Calculated properties

Task: estimate the DFT (r2SCAN) result for TaPd5 (Cmmm, No. 65).
Answer: Ta 5d partial density of states at the Fermi level per eV per Ta atom 0.79 and Pd 4d partial density of states at the Fermi level per eV per Pd atom 0.25

Q: What does DFT (r2SCAN) give for Ba3Ni7Al2 (R-3m)?
A: The Ba 5d partial density of states at the Fermi level per eV per Ba atom is 0.37, the Ni 3d partial density of states at the Fermi level per eV per Ni atom is 0.56 and the Al 3p partial density of states at the Fermi level per eV per Al atom is 0.33.

Task: estimate the DFT (r2SCAN) result for Nd2AuP3 (Pnma, No. 62).
Answer: Nd 5d partial density of states at the Fermi level per eV per Nd atom 0.089, Au 5d partial density of states at the Fermi level per eV per Au atom 0.039 and P 3p partial density of states at the Fermi level per eV per P atom 0.090

Task: estimate the DFT (r2SCAN) result for MoMnPt14 (P4/mmm, No. 123).
Answer: Mo 4d partial density of states at the Fermi level per eV per Mo atom 1.20, Mn 3d partial density of states at the Fermi level per eV per Mn atom 0.29 and Pt 5d partial density of states at the Fermi level per eV per Pt atom 1.02

Q: What does DFT (r2SCAN) give for La3Pd4Ge2Si2 (Immm, No. 71)?
A: The La 5d partial density of states at the Fermi level per eV per La atom is 0.91, the La 4f partial density of states at the Fermi level per eV per La atom is 0.089, the Pd 4d partial density of states at the Fermi level per eV per Pd atom is 0.31, the Ge 4s partial density of states at the Fermi level per eV per Ge atom is 0.032, the Ge 4p partial density of states at the Fermi level per eV per Ge atom is 0.62 and the Si 3p partial density of states at the Fermi level per eV per Si atom is 0.59.

Task: estimate the DFT (r2SCAN) result for SmCo2B2 (I4/mmm).
Answer: Sm 5d partial density of states at the Fermi level per eV per Sm atom 0.48, Co 3d partial density of states at the Fermi level per eV per Co atom 0.38 and B 2p partial density of states at the Fermi level per eV per B atom 0.15

Q: What does DFT (r2SCAN) give for Ba2PtGa7 (P-4m2, No. 115)?
A: The Ba 5d partial density of states at the Fermi level per eV per Ba atom is 0.51, the Pt 5d partial density of states at the Fermi level per eV per Pt atom is 0.37, the Ga 4s partial density of states at the Fermi level per eV per Ga atom is 0.050 and the Ga 4p partial density of states at the Fermi level per eV per Ga atom is 0.33.

Q: What does DFT (r2SCAN) give for Co2Rh3Pt4 (C2/m, No. 12)?
A: The Co 3d partial density of states at the Fermi level per eV per Co atom is 0.88, the Rh 4d partial density of states at the Fermi level per eV per Rh atom is 1.06 and the Pt 5d partial density of states at the Fermi level per eV per Pt atom is 0.62.

Task: estimate the DFT (r2SCAN) result for HfRuGe (P-62m).
Answer: Hf 5d partial density of states at the Fermi level per eV per Hf atom 0.36, Ru 4d partial density of states at the Fermi level per eV per Ru atom 0.48, Ge 4s partial density of states at the Fermi level per eV per Ge atom 0.014 and Ge 4p partial density of states at the Fermi level per eV per Ge atom 0.16

Task: estimate the DFT (r2SCAN) result for LaPt5Sn2 (Immm, No. 71).
Answer: La 5d partial density of states at the Fermi level per eV per La atom 0.50, La 4f partial density of states at the Fermi level per eV per La atom 0.087, Pt 5d partial density of states at the Fermi level per eV per Pt atom 0.51, Sn 5s partial density of states at the Fermi level per eV per Sn atom 0.054 and Sn 5p partial density of states at the Fermi level per eV per Sn atom 0.47

Task: estimate the DFT (r2SCAN) result for Pt2AuZn3 (P4/mmm, No. 123).
Answer: Pt 5d partial density of states at the Fermi level per eV per Pt atom 0.19, Au 5d partial density of states at the Fermi level per eV per Au atom 0.095 and Zn 3d partial density of states at the Fermi level per eV per Zn atom 0.007

Task: estimate the DFT (r2SCAN) result for HfAl2Si (Cmcm, No. 63).
Answer: Hf 5d partial density of states at the Fermi level per eV per Hf atom 0.44, Al 3p partial density of states at the Fermi level per eV per Al atom 0.13 and Si 3p partial density of states at the Fermi level per eV per Si atom 0.18

Q: What does DFT (r2SCAN) give for V5Ge3C (P6_3/mcm, No. 193)?
A: The V 3d partial density of states at the Fermi level per eV per V atom is 0.97, the Ge 4s partial density of states at the Fermi level per eV per Ge atom is 0.008, the Ge 4p partial density of states at the Fermi level per eV per Ge atom is 0.075 and the C 2p partial density of states at the Fermi level per eV per C atom is 0.089.

Q: What does r²SCAN+rVV10 give for Y6InGe2Te3 (C2/m)?
A: The Te 5p partial density of states at the Fermi level per eV per Te atom is 0.082.

Q: What does DFT (r2SCAN) give for SrFeRuGe2 (I-4m2, No. 119)?
A: The Sr 4d partial density of states at the Fermi level per eV per Sr atom is 0.18, the Fe 3d partial density of states at the Fermi level per eV per Fe atom is 0.67, the Ru 4d partial density of states at the Fermi level per eV per Ru atom is 0.58, the Ge 4s partial density of states at the Fermi level per eV per Ge atom is 0.022 and the Ge 4p partial density of states at the Fermi level per eV per Ge atom is 0.16.

Q: What does r²SCAN+rVV10 give for Ba4PtCu (P2/m, No. 10)?
A: The Ba 5d partial density of states at the Fermi level per eV per Ba atom is 0.81, the Pt 5d partial density of states at the Fermi level per eV per Pt atom is 0.046 and the Cu 3d partial density of states at the Fermi level per eV per Cu atom is 0.022.

Task: estimate the DFT (r2SCAN) result for LaYCo2Si4 (Pm, No. 6).
Answer: La 5d partial density of states at the Fermi level per eV per La atom 0.48, La 4f partial density of states at the Fermi level per eV per La atom 0.080, Y 4d partial density of states at the Fermi level per eV per Y atom 0.45, Co 3d partial density of states at the Fermi level per eV per Co atom 0.55 and Si 3p partial density of states at the Fermi level per eV per Si atom 0.19

Q: What does DFT (r2SCAN) give for Tb2Ni12P7 (P-6, No. 174)?
A: The Tb 5d partial density of states at the Fermi level per eV per Tb atom is 0.40, the Ni 3d partial density of states at the Fermi level per eV per Ni atom is 0.54 and the P 3p partial density of states at the Fermi level per eV per P atom is 0.27.

Q: What does DFT (r2SCAN) give for LaYInGa (F-43m, No. 216)?
A: The La 5d partial density of states at the Fermi level per eV per La atom is 0.51, the La 4f partial density of states at the Fermi level per eV per La atom is 0.091, the Y 4d partial density of states at the Fermi level per eV per Y atom is 0.56, the In 5s partial density of states at the Fermi level per eV per In atom is 0.041, the In 5p partial density of states at the Fermi level per eV per In atom is 0.25 and the Ga 4s partial density of states at the Fermi level per eV per Ga atom is 0.054.

Task: estimate the DFT (r2SCAN) result for Mn4Zn5 (I4/mmm, No. 139).
Answer: Mn 3d partial density of states at the Fermi level per eV per Mn atom 0.57 and Zn 3d partial density of states at the Fermi level per eV per Zn atom 0.008

Q: What does DFT (r2SCAN) give for LaSc2Pt4Al (R-3m, No. 166)?
A: The La 5d partial density of states at the Fermi level per eV per La atom is 1.15, the La 4f partial density of states at the Fermi level per eV per La atom is 0.098, the Sc 3d partial density of states at the Fermi level per eV per Sc atom is 0.98, the Pt 5d partial density of states at the Fermi level per eV per Pt atom is 0.16 and the Al 3p partial density of states at the Fermi level per eV per Al atom is 0.76.

Task: estimate the DFT (r2SCAN) result for La3Fe2 (C2/m, No. 12).
Answer: La 5d partial density of states at the Fermi level per eV per La atom 0.92, La 4f partial density of states at the Fermi level per eV per La atom 0.10 and Fe 3d partial density of states at the Fermi level per eV per Fe atom 0.62

Q: What does r²SCAN+rVV10 give for Na3TlCe2Se6 (C2/m, No. 12)?
A: The Tl 6s partial density of states at the Fermi level per eV per Tl atom is 0.95, the Tl 6p partial density of states at the Fermi level per eV per Tl atom is 0.006, the Ce 5d partial density of states at the Fermi level per eV per Ce atom is 0.15, the Ce 4f partial density of states at the Fermi level per eV per Ce atom is 4.56 and the Se 4p partial density of states at the Fermi level per eV per Se atom is 0.24.

Q: What does DFT (r2SCAN) give for PdPtCu2 (P4/mmm, No. 123)?
A: The Pd 4d partial density of states at the Fermi level per eV per Pd atom is 0.66, the Pt 5d partial density of states at the Fermi level per eV per Pt atom is 1.05 and the Cu 3d partial density of states at the Fermi level per eV per Cu atom is 0.56.

Task: estimate the DFT (r2SCAN) result for BaLaPd2 (P2_1/m, No. 11).
Answer: Ba 5d partial density of states at the Fermi level per eV per Ba atom 0.72, La 5d partial density of states at the Fermi level per eV per La atom 0.93, La 4f partial density of states at the Fermi level per eV per La atom 0.068 and Pd 4d partial density of states at the Fermi level per eV per Pd atom 0.086

Task: estimate the DFT (r2SCAN) result for Sc4InGeN2 (P-6m2, No. 187).
Answer: Sc 3d partial density of states at the Fermi level per eV per Sc atom 0.67, In 5s partial density of states at the Fermi level per eV per In atom 0.041, In 5p partial density of states at the Fermi level per eV per In atom 0.27, Ge 4s partial density of states at the Fermi level per eV per Ge atom 0.012, Ge 4p partial density of states at the Fermi level per eV per Ge atom 0.18 and N 2p partial density of states at the Fermi level per eV per N atom 0.022

Q: What does DFT (r2SCAN) give for PrPdCd (P-62m)?
A: The Pr 5d partial density of states at the Fermi level per eV per Pr atom is 1.14, the Pd 4d partial density of states at the Fermi level per eV per Pd atom is 0.15 and the Cd 4d partial density of states at the Fermi level per eV per Cd atom is 0.009.

Task: estimate the DFT (r2SCAN) result for Sr2Mg2Zn3 (C2/m, No. 12).
Answer: Sr 4d partial density of states at the Fermi level per eV per Sr atom 0.68 and Zn 3d partial density of states at the Fermi level per eV per Zn atom 0.005

Task: estimate the DFT (r2SCAN) result for Cr3GaC (Cmcm, No. 63).
Answer: Cr 3d partial density of states at the Fermi level per eV per Cr atom 0.76, Ga 4s partial density of states at the Fermi level per eV per Ga atom 0.028, Ga 4p partial density of states at the Fermi level per eV per Ga atom 0.29 and C 2p partial density of states at the Fermi level per eV per C atom 0.13

Q: What does DFT (r2SCAN) give for NbW2Mo8 (C2/m)?
A: The Nb 4d partial density of states at the Fermi level per eV per Nb atom is 0.35, the W 5d partial density of states at the Fermi level per eV per W atom is 0.34 and the Mo 4d partial density of states at the Fermi level per eV per Mo atom is 0.41.

Task: estimate the DFT (r2SCAN) result for HfTi2SnC (P4/mmm).
Answer: Hf 5d partial density of states at the Fermi level per eV per Hf atom 0.39, Ti 3d partial density of states at the Fermi level per eV per Ti atom 0.63, Sn 5s partial density of states at the Fermi level per eV per Sn atom 0.005, Sn 5p partial density of states at the Fermi level per eV per Sn atom 0.062 and C 2p partial density of states at the Fermi level per eV per C atom 0.055

Task: estimate the DFT (r2SCAN) result for IrPdZn6 (Pmm2, No. 25).
Answer: Ir 5d partial density of states at the Fermi level per eV per Ir atom 0.51, Pd 4d partial density of states at the Fermi level per eV per Pd atom 0.16 and Zn 3d partial density of states at the Fermi level per eV per Zn atom 0.008